[r²SCAN+rVV10] CsCuTiSe3 (space group P2_1/m, No. 11): distance between the nearest copper and selenium atoms = 2.39 Å, distance between the nearest titanium and selenium atoms = 2.49 Å, distance between the nearest cesium and selenium atoms = 3.51 Å
[r²SCAN] YCo2RhSi2 (space group Imma, No. 74): density of states at the Fermi energy = 0.20 per eV per atom
[r²SCAN+rVV10 shifted to the HSE06 gap] PbEuTe2 (space group P4/mmm, No. 123): refractive index perpendicular to the c axis at 589 nm = 3.38, refractive index along the c axis at 589 nm = 3.07
[r²SCAN] Ti6MnBi2 (space group P-62m, No. 189): density of states at the Fermi energy = 0.64 per eV per atom
[r²SCAN] WCoPt (space group Imm2, No. 44): bulk modulus B_0 = 275 GPa
[HSE06] BaHgO2 (space group P6_322, No. 182): theoretical E_gap = 3.80 eV
[r²SCAN] Ca2Pd3AuAl4 (space group P-4m2): imaginary part of the interband dielectric function at 3 eV = 4.3, imaginary part of the interband dielectric function at 5 eV = 5.3
[r²SCAN+U] Ba6PuO8 (space group Fm-3m, No. 225): E_above_hull = 20 meV per atom, ρ_calc = 6.13 g/cc
[r²SCAN] Li5PtO5 (space group C2/m): net magnetic moment μ = 0.09 μB per atom
[r²SCAN+rVV10] Y5GaSe5 (space group C2/m): distance between the nearest yttrium and selenium atoms = 2.82 Å, distance between the nearest yttrium and gallium atoms = 2.83 Å
[r²SCAN] La2Au4InSn3 (space group P-4m2): N_5p(E_F) of Sn in states/(eV·Sn atom) = 0.31
[r²SCAN] GdCrPoO6 (space group P-31c, No. 163): volume = 13.2 Å^3/atom